Simulation summary

1. Ru-Zn-Cd compound RuZn3Cd3 (C2/m, #12): optB88-vdW (remark: doubtful: it includes the strain energy of another functional's geometry) energy of mixing from RuZn6 and RuCd6 in the Fm-3m structure 64.84 meV/atom